Simulation summary

At the PBEsol0 level, a neutral Cs vacancy in Cs2ClI [R-3m] (28-atom cell) shows a calculated widest gap near the Fermi level of 4.940 eV, a calculated gap between filled and empty levels of 0.962 eV, a net spin moment of the cell of 1 μB and a largest spin moment on one atom of 0.119 μB.

According to LAK, a neutral Na vacancy (site 2 of 2) in beta-NaS [P63/mmc] (32-atom cell) has a calculated widest gap near the Fermi level of 1.919 eV and a calculated gap between filled and empty levels of 0.000 eV.

Measurements on undoped CsCl (Pm-3m) find a band gap of 8.3 eV. At the DFT-PBEsol level, barium on the cesium site (BaCs) in NaCl-type cesium chloride (1 in every 16 substituted) shows a calculated widest gap near the Fermi level of 4.662 eV and a calculated gap between filled and empty levels of 0.000 eV.

According to DFT (r2SCAN), lead on the indium site (PbIn) (site 2 of 2) in ordered In₀.₆Al₀.₄As [Cm, No. 8] (1 in every 9 substituted) has a calculated widest gap near the Fermi level of 0.348 eV and a calculated gap between filled and empty levels of 0.000 eV.